Calculated properties

When rutile (TiO2) is calculated with DFT (PBE), the formation energy is -3.02 eV atom⁻¹. In the lab, it shows a formation enthalpy of -945 kJ/mol (rutile, 298 K).